DFT results

## H-transfer step from adsorbed CH2CHCHCH to the Rh(111) surface, CH2CHCHCH* → CH2CHCHC* + H*
rev-vdW-DF2 results
transition-state C–H bond length for the bond being broken: 1.56 Å
ν‡ (magnitude of the imaginary frequency, fixed slab): 772 cm⁻¹
Bader charge on the adsorbate in the transition state (net): -0.30 e
ZPVE correction to the forward barrier height: -0.12 eV

## GaF3(01-12) with one added GaF3 unit, reaction Ga* + 3 F* + HCl(g) → GaF2Cl(g) + HF(g) at the added Ga atom (originally bonded to 6 F), cell area 2.01 nm²
HSE06-D3(BJ)//r²SCAN+rVV10 results
remark: r2SCAN+rVV10 missed its lab check on which materials etch
overall reaction energy, normalised to the number of atoms removed: 2.01 eV

## the gas-phase protolysis Ir(EtCp)(chd) + HCOOH → Ir(HCOO)(chd) + EtCpH, EtCpH: 1-ethylcyclopentadiene, chd: 1,3-cyclohexadiene
r²SCAN-D4//ωB97X-D3(BJ) results
remark: the same calculation in ωB97M-V missed its lab check on activation energies; the saddle lies below the separated products
activation enthalpy ΔH‡ at 298 K for the singlet pathway from isolated reactants: 103.0 kJ/mol

## isolated neutral Fe–Re diatomic system, Re → Fe (at rest), vs. E_lab, classical scattering on the repulsive part of V(r), lowest state found
scalar-relativistic r²SCAN results
remark: not checked against measurements
stopping cross section due to elastic nuclear collisions at 433 eV: 597 eV Å²
stopping cross section due to elastic nuclear collisions at 1300 eV: 1200 eV Å²
stopping cross section due to elastic nuclear collisions at 4334 eV: 2370 eV Å²
stopping cross section due to elastic nuclear collisions at 13003 eV: 3980 eV Å²

## non-crystalline InGaZnO4, Zn atom (bonded to 4 O; 3.77 Å from the defect) at interstitial H (charge +1; as a hydroxyl; nearest metals Zn at 2.4 Å, In at 2.7 Å, In at 2.9 Å, Zn at 2.9 Å and In at 2.9 Å)
DFT-r2SCAN results
remark: not checked against measurements; a learned potential made the glass; includes a lasting rearrangement of the glass; without the cell's charged background, about 0.2 eV higher per unit of positive charge; with the core hole its sign may differ
initial-state chemical shift of the Zn 1s binding energy from its mean in the defect-free film: 0.11 eV
initial-state contribution to the Zn 1s binding energy shift, referenced to the same atom with no defect present: 0.22 eV

## the 180° domain wall on (110) in tetragonal BaTiO3, at -0.5% biaxial strain across the polar axis
r²SCAN+rVV10 results
remark: this method missed its lab check
2ξ from tanh fit of the wall profile: 3.2 Å

## a-Al2O3 slab with 7.2 surface OH per nm², tricarbonyl(cycloheptatriene)molybdenum adsorbed on a full inhibitor layer of ethanol (bound by EtOH + OH* → C2H5O* + H2O; 5.4 per nm²), less one molecule per cell,, supercell area of 1.11 nm²
transition-state theory on HSE06-D3(BJ)//r²SCAN+rVV10 results
remark: not checked against measurements; one patch of a glass that a learned potential made; the slab has a lower form; with estimated vibrations
Arrhenius activation energy Ea,des for desorption of the intact molecule, T = 250 °C: 0.90 eV
log10 of the molecular desorption rate constant in s⁻¹ at 150 °C: 8.5
log10 of the molecular desorption rate constant in s⁻¹ at 250 °C: 10.5
log10 of the molecular desorption rate constant in s⁻¹ at 350 °C: 11.9

## transition state for S penetration into the Ir(111) surface, 1.7 S/nm², most stable subsurface site at depth ≤ 2.15 Å ↔ most stable site at depth 2.15–4.3 Å
rev-vdW-DF2 results
remark: the saddle leads to a state with a displaced host atom
Δz of S from the topmost clean-surface atoms (positive outward): 0.35 Å
closest sulfur–iridium contact distance: 2.15 Å
net charge on sulfur (Bader partitioning): -0.21 e

## silicon (Si) in Fd-3m, no. 227, periodically ordered alloy containing 1 As_Si per 16 Si lattice sites, electrically neutral F-43m cell of Si15As, tensile test along [111], fully relaxed apart from the imposed strain
DFT-r2SCAN results
length of the most stretched Si–As bond at 0% tensile strain: 2.438 Å
length of the most stretched Si–As bond at 1% tensile strain: 2.453 Å
length of the most stretched Si–As bond at 2.5% tensile strain: 2.479 Å
length of the most stretched Si–As bond at 5% tensile strain: 2.531 Å
length of the most stretched Si–As bond at 7.5% tensile strain: 2.595 Å
length of the most stretched Si–As bond at 10% tensile strain: 2.675 Å

## In3S4 in Fd-3m, no. 227, cell and coordinates from the r²SCAN meta-GGA
r²SCAN + spin-orbit coupling + Boltzmann transport with a constant mean free path results
remark: the same calculation in r2SCAN missed its lab check
ordinary Hall coefficient R0 in the weak-field limit at 295 K (negative for electron-like carriers): -8.96 ×10⁻¹⁰ m³/C

## Mo substituting for one Nb atom at a depth of 3.3 Å in Si-terminated NbSi2(10-12)
r²SCAN+rVV10 on rescaled rev-vdW-DF2 geometries results
remark: the same calculation in rev-vdW-DF2 missed its lab check on pure metals
formation energy of substitutional Mo on the Nb site (referenced to the elemental solids): 0.34 eV
segregation energy E_seg with respect to the same type of site at a depth of 4.1 Å (negative if this site is favoured): -0.03 eV

## amorphous Si3N4 with 4.3 NH2 and 4.3 NH per nm², reaction N-H* + Ru(C6H6)(chd) → N-Ru(chd)(C6H6·H)* (Ru(C6H6)(chd) = (benzene)(1,3-cyclohexadiene)ruthenium), 1.16 nm² cell
r²SCAN+rVV10 results
remark: not checked against measurements; its edge-sharing tetrahedra may be unusually reactive; one patch of a glass that a learned potential made; the slab has a lower form
ΔE, separated reactants → adsorbed products, annealed surface: 0.60 eV

## electron-induced heterolytic cleavage SeBr(NH2) → Se(NH2)⁺ + Br⁻ in the gas phase
CCSD(T)//ωB97X-D3(BJ) results
remark: not checked against measurements
thermodynamic threshold energy at 0 K: 7.29 eV

## In-Ga-Zn oxide (amorphous, 2:1:3 metal atomic ratio), Zn atom (bonded to 4 O at 1.94 to 1.99 Å), melt-quench model no. 2, without defects
r²SCAN with semicore states results
remark: such values missed their lab check; a learned potential made the glass
⁶⁷Zn quadrupole coupling C_Q (eQV_zz/h): 14.0 MHz

## gas-phase dissociative electron attachment e⁻ + MgCl(SMe) → MgCl + SMe⁻
r²SCAN-D4//ωB97X-D3(BJ) results
remark: not checked against measurements
thermodynamic threshold energy at 0 K: 1.32 eV

## HCl adsorbed on diamond(100)-(2×1) with one H on each dimer atom, not dissociated, surface concentration 0.99E14 cm-2
RPA+rSE@PBEsol//r²SCAN+rVV10 results
remark: not checked against measurements
adsorption energy (negative if bound): -0.15 eV

## polar orthorhombic (space group No. 29) ZrO2 co-substituted with Al (3.12% of cation sites) and Gd (3.12% of cation sites) plus compensating O-site vacancies (1.56% of O sites), σ = 0, Zr30AlGdO63 SQS (one configuration), homogeneous P reversal through Pbcm, O anions traversing the metal planes
r²SCAN+rVV10 results
remark: this method missed its lab check; real films switch at far lower fields
intrinsic switching field from the maximum slope of the energy path, forward: 11.9 MV/cm
theoretical intrinsic coercivity from the steepest slope of the polarization-reversal path, backward: 11.7 MV/cm

## nickel monoaluminide (NiAl) in Pm-3m, no. 221, uniaxial tension along [100] superimposed on a constant hydrostatic pressure of 4 GPa, other stress components relaxed, stress and strain relative to the hydrostatic state
DFT-r2SCAN results
enthalpy per atom at 30% tensile strain relative to zero strain: 187.8 meV per atom
enthalpy per atom at 32.5% tensile strain relative to zero strain: 221.3 meV per atom
enthalpy per atom at 35% tensile strain relative to zero strain: 259.9 meV per atom
enthalpy per atom at 37.5% tensile strain relative to zero strain: 303.6 meV per atom

## hydroxylated monoclinic ZrO2 (-111) facet with 4.5 μ-OH groups per nm², surface Zr atom (bonded to 6 O, and to Cl of the adsorbate; 1.5 Å below the adsorbate-free surface's top heavy atom) beside intact adsorbed MoO2Cl2, adsorption density 0.75 nm⁻²
HSE06 ΔSCF on r²SCAN+rVV10 geometries results
remark: its lab check passed, but had no case like this; a bond of the surface opens; less sure for a transition metal in a compound
ΔEB(Zr 3d5/2) relative to the substrate line: 0.13 eV

## the reaction Mo(PF2)* → Mo* + PF2* on Mo(110)
optB88-vdW//rev-vdW-DF2 results
remark: the same calculation in rev-vdW-DF2 missed its lab check; the saddle has no imaginary mode on a rigid slab
ETS − EIS, with the adsorbed reactant as initial state: 0.14 eV

## isolated neutral Mg–Bi diatomic system, energetically lowest electronic state obtained
scalar-relativistic r²SCAN results
ΔE from the lowest to the next-lowest electronic configuration found at R = 0.4 Å: 0.83 eV
ΔE from the lowest to the next-lowest electronic configuration found at R = 0.45 Å: 0.54 eV
ΔE from the lowest to the next-lowest electronic configuration found at R = 0.5 Å: 0.49 eV
ΔE from the lowest to the next-lowest electronic configuration found at R = 1 Å: 0.95 eV
ΔE from the lowest to the next-lowest electronic configuration found at R = 1.1 Å: 0.59 eV
ΔE from the lowest to the next-lowest electronic configuration found at R = 1.2 Å: 0.37 eV

## gas-phase dissociative ionization e⁻ + 4-MeOC6H4NH2 → C7H8NO⁺ (SMILES COc1ccc([NH])cc1) + H + 2 e⁻, parent molecule: 4-methoxyaniline
PBE0-D3(BJ)//ωB97X-D3(BJ) results
thermodynamic threshold energy at 0 K: 10.76 eV

## the aqueous cleavage of the Sc-O bond of Sc(OH)2(H2O)-OSc(OH)2(H2O) (a cluster model of Sc2O3) by HF with H3O⁺, 3 further explicit waters, etchant at 1 mol/L, its parts already together, a path on which the metal first binds the new group
ωB97M-V/C-PCM//B3LYP-D4 results
remark: this method missed its lab check; the change with temperature is unreliable; the metal has fewer neighbors than in many solids, so may react far more easily than its film; the metal may hold too few waters; ωB97M-V's barriers on metals are below measured ones; forms with a further bridge, which can be much lower, were left out
log10 of the pseudo-first-order Eyring rate constant per bond in s⁻¹ at 80 °C and 1 mol/L preassociated etchant: 2.2

## TiF* -> Ti* + F* on Ti5Si3(0001) terminated by both Si and Ti
RPBE//rev-vdW-DF2 results
remark: its magnetic state may differ from rev-vdW-DF2's
ETS − EIS, with the adsorbed reactant as initial state: 0.70 eV